{"compound": "PbFCl-type ZrOS", "method": "a calculation of effective masses (r2SCAN on HSE06's structure, without spin-orbit coupling)", "smallest principal effective mass of holes [m_0]": 0.46, "highest hole effective mass in any crystal direction [m_0]": 1.09, "energy separation between the highest and second-highest valence bands at the VBM k-point [eV]": 0.00, "smallest splitting between the lowest and next conduction bands near the conduction band minimum [eV]": 0.81, "closest approach in energy of the top valence band to the next lower band around the VBM [eV]": 0.00, "r2SCAN mean effective mass m* of the heavier carrier type [m_0]": 0.57}